Simulation summary

Heusler Rh2CuSn in Fm-3m | PET-OMat-S (machine-learned potential) | ΔH_f: -0.34 eV atom⁻¹
BaCaRu2O6 in P4/mmm | LDA (remark: doubtful: it includes the strain energy of another functional's geometry) | ΔH_f: -2.18 eV atom⁻¹
CsLiTa2O6 in Pmm2 | r2SCAN (remark: doubtful: it includes the strain energy of another functional's geometry) | ΔH_f: -2.80 eV atom⁻¹
orthorhombic InPb2VO6 in #38 | LAK (remark: doubtful: it includes the strain energy of another functional's geometry) | ΔH_f: -2.02 eV atom⁻¹
monoclinic SnCO4 in #9 | LDA (remark: doubtful: it includes the strain energy of another functional's geometry) | ΔH_f: -1.48 eV atom⁻¹
cubic K8SeO3 in #221 | MACE-MPA-0+D3(BJ) (machine-learned potential) | ΔH_f: -1.13 eV atom⁻¹
tetragonal Ga2AlAs2P in #119 | PET-MAD-S 1.6 (machine-learned potential) | ΔH_f: -0.52 eV atom⁻¹
BaCaAsI in Pmm2 | PET-OMAD-S (machine-learned potential) | ΔH_f: -1.16 eV atom⁻¹
monoclinic SrFeAlO4 in #5 | PBE+U | ΔH_f: -2.79 eV atom⁻¹
orthorhombic CdSnCu2O4 in #44 | PBEsol (remark: not the ground state) | ΔH_f: -0.74 eV atom⁻¹
orthorhombic ordered Hf0.8Ti0.2B in #71 | r2SCAN | ΔH_f: -0.44 eV atom⁻¹
Al3PAs2 in P3m1 | PET-OMAD-S (machine-learned potential) | ΔH_f: -0.47 eV atom⁻¹